Simulation summary

At the DD-PBE0 on HSE06 geometries level, a hafnium–magnesium defect pair ($\mathrm{Hf_{Al}}$–$\mathrm{Mg_{Al}}$) in w-aluminum nitride (net charge -1, electron spin 1/2, roughly Cs local symmetry) shows a net spin on all the Al atoms of 0.37 electrons, a net spin on all the Hf atoms of 0.31 electrons, a net spin on all the Mg atoms of 0.00 electrons and a net spin on all the N atoms of 0.32 electrons.
According to HSE06, Ta on Al's site in alpha-Al2O3 (R-3c) (charge -1, spin 3/2, about C3 symmetry) has a net spin on all the Al atoms of 0.14 electrons, a net spin on all the O atoms of 0.81 electrons and a net spin on all the Ta atoms of 2.04 electrons.